## Fe₃OHCl₅ (P31m)
r2SCAN+rVV10 results
magnetic moment: 0.00 μB/atom

## Ca₃K₂Ge₈ (R3̄m)
r2SCAN results
formation energy: -0.39 eV/atom

## ordered Mg₀.₅Zn₀.₅S (P3m1)
PBE results
volume: 21.6 Å³/atom

## Tl₂SbAsO₆ (P3̄1c)
r2SCAN+rVV10 results
formation energy: -1.34 eV/atom

## Mo₂Fe₂KO₁₀H₃ (C2/m)
r2SCAN+U results
formation energy: -1.73 eV/atom

## Os₈V (I4/mmm)
r2SCAN results
magnetic moment: 0.00 μB/atom

## InRhTm (P6̄2m)
PBE results
formation energy: -0.74 eV/atom

## TaHgO₃ (P3̄1m)
r2SCAN results
volume: 18.3 Å³/atom

## CdLi₂Cl₄ (P2₁/m)
r2SCAN+rVV10 results
density: 2.90 g/cm³
cohesive energy: 3.19 eV/atom

## TaMnO₃F (P4₁), transition: Néel
r2SCAN+U fit to orders results
mean-field Néel temperature by the fit to orders: 42 K
Curie-Weiss temperature by the fit to orders: -61 K

## PrCo2Ge2 (I4/mmm), no spin
PBE results
shear modulus: 67 GPa
Young's modulus: 169 GPa

## PtEuSi (P2₁3)
PBE results
magnetic moment: 2.30 μB/atom

## cotunnite-type CaCl2 (Pnma)
DD-RSH-CAM results
calculated excess of the least direct gap over the band gap by DD-RSH-CAM: 0.02 eV

## AuBF₅ (P4/n)
r2SCAN results
largest atomic moment: 0.40 μB
magnetisation: 0.00 T
lead of parallel spins over the best other order: -47 meV per magnetic atom

## demicheleite-(Cl) (BiSCl) (Pnma)
HSE06 results
calculated least direct gap: 2.61 eV
expt.: band gap = 1.89 eV (SbSI type)

## CaCdC₂O₆ (R32)
r2SCAN results
electronic permittivity by r2SCAN: 2.84

## Cr₂H₁₁N₅ (P1)
r2SCAN results
magnetic moment: 0.00 μB/atom

## PdMn₂Ca₂As₃ (P6₃/mmc)
r2SCAN results
magnetic moment: 0.00 μB/atom

## Be₄CoNb (Cmmm)
r2SCAN results
calculated band gap: 0.00 eV

## PdOs2O6 (P42/mnm)
PBEsol results
formation energy: -0.92 eV/atom

## Ir₂PtK₂Te₆ (R3̄), non-spin-polarized
r2SCAN+rVV10 results
calculated band gap: 0.92 eV

## TaGaO₃ (R3̄)
r2SCAN results
density: 6.01 g/cm³
energy above competing phases: 187 meV/atom
cohesive energy: 6.19 eV/atom

## Ti2RuP3 (R-3c)
r2SCAN results
density: 5.43 g/cm³
energy above competing phases: 83 meV/atom
cohesive energy: 5.33 eV/atom
states at Fermi level: 0.58 per eV per atom

## BiLi₃S₃ (R3̄)
r2SCAN results
volume: 20.4 Å³/atom